crystal, theory, result
"S_Si in the film at the a-Ti₀.₅₀(Si,Ge)0.50/Si₀.₅Ge₀.₅ interface (sample 12, site 1, neighbors: 1 Ti, 1 Ge, 3 Si)", "PET-MAD (a learned potential, unrelaxed)", dopant segregation energy referenced to the bulk -1.00 eV
"in-film Se-on-Si substitution with 2 Ti and 4 Si neighbours at the a-Ti₀.₅₀Si₀.₅₀-on-Si contact (site 1, wide sample 4)", HSE06 with spin–orbit coupling, dopant segregation energy referenced to the bulk -3.08 eV; n-SBH change 0.127 eV
"P substituting for Ge in an amorphous Ti₀.₃₃(Si,Ge)0.67 contact film on Si₀.₅Ge₀.₅ (sample 4, site 3, 3 Ti and 4 Si neighbors)", "PET-MAD (a learned potential, unrelaxed)", dopant segregation energy referenced to the bulk -0.508 eV
"As for Si in the film (site 5, with 8 Ti and 1 Ge as neighbours) at a contact of amorphous Ti0.62(Si,Ge)0.38 on Si0.5Ge0.5, sample 1", "r2SCAN (VASP, relaxed)", dopant segregation energy referenced to the bulk -1.37 eV; n-SBH change -0.00771 eV; dopant-induced volume change ΔV 1.26 Å3
"boron dopant occupying silicon site 3 (surrounded by 4 Si) in atomic plane 3 of wide sample 6 of an amorphous Ti₀.₅₀(Si,Ge)0.50 contact to Si₀.₅Ge₀.₅", "PET-MAD (a learned potential, unrelaxed)", dopant segregation energy referenced to the bulk 0.0977 eV
"Ga dopant occupying Ge site 1 in plane 1 of an amorphous Ti₀.₅₀Ge₀.₅₀ contact to Ge (1 Ti and 4 Ge nearest neighbors, sample 1)", HSE06 with spin–orbit coupling, dopant segregation energy referenced to the bulk -0.328 eV; n-SBH change 0.0868 eV
"B dopant occupying Si site 1 in plane 2 of an amorphous Ti₀.₅₀Si₀.₅₀ contact to Si (1 Ti and 4 Si nearest neighbors, sample 11)", "r2SCAN (our DFT code, on VASP's structure)", dopant segregation energy referenced to the bulk -0.424 eV; n-SBH change 0.0594 eV
"In-doped a-Ti₀.₃₃(Si,Ge)0.67/Si₀.₅Ge₀.₅ contact (sample 4, dopant on Ge site 4 in plane 3, next to 1 Ti, 1 Ge and 3 Si)", "PET-MAD (a learned potential, unrelaxed)", dopant segregation energy referenced to the bulk -0.198 eV
"Se for Ge in plane 1 (site 5, with 3 Ti, 1 Ge and 1 Si as neighbours) at a contact of amorphous Ti0.50(Si,Ge)0.50 on Si0.5Ge0.5, wide sample 3", "r2SCAN (VASP, unrelaxed)", dopant segregation energy referenced to the bulk -2.88 eV; n-SBH change -0.0751 eV
"Al replacing Si in atomic plane 1 of the interface between amorphous Ti₀.₅₀Si₀.₅₀ and Si (site 5, coordinated to 1 Ti and 4 Si, wide sample 6)", "HSE06 (VASP, unrelaxed)", dopant segregation energy referenced to the bulk -1.30 eV; n-SBH change 0.136 eV
"antimony dopant replacing silicon at site 1 of atomic plane 2 (coordinated by 4 Si) at the interface between silicon and amorphous Y₀.₃₃Si₀.₆₇, sample 2", "PET-MAD (a learned potential, unrelaxed)", dopant segregation energy referenced to the bulk -0.189 eV
"Sb-on-Ge defect in atomic layer 4 (site 4, next to 2 Ge and 2 Si atoms) of the Si₀.₅Ge₀.₅/amorphous Ti₀.₃₃(Si,Ge)0.67 junction, sample 1", "PET-MAD (a learned potential, unrelaxed)", dopant segregation energy referenced to the bulk -0.199 eV
"Sn dopant occupying Si site 4 in plane 2 of an amorphous Ti₀.₅₀Si₀.₅₀ contact to Si (2 Ti and 3 Si nearest neighbors, sample 23)", "PET-MAD (a learned potential, unrelaxed)", dopant segregation energy referenced to the bulk -1.07 eV
"antimony dopant replacing silicon at site 1 of atomic plane 1 (coordinated by 4 Si) at the interface between silicon and amorphous Ti₀.₃₃Si₀.₆₇, sample 2", "PET-MAD (a learned potential, unrelaxed)", dopant segregation energy referenced to the bulk -0.414 eV
"Ga substituting for Si in atomic plane 4 of the interface between amorphous Ti₀.₅₀(Si,Ge)0.50 and Si₀.₅Ge₀.₅ (site 1, coordinated by 1 Ge and 3 Si, sample 3)", "r2SCAN (VASP, relaxed)", dopant segregation energy referenced to the bulk -0.0795 eV; n-SBH change 0.594 eV; dopant-induced volume change ΔV -2.65 Å3
"P for Si in plane 3 (site 3, with 4 Si as neighbours) at a contact of amorphous Co0.50Si0.50 on Si, sample 2", HSE06 with spin–orbit coupling, dopant segregation energy referenced to the bulk -0.814 eV; n-SBH change -0.747 eV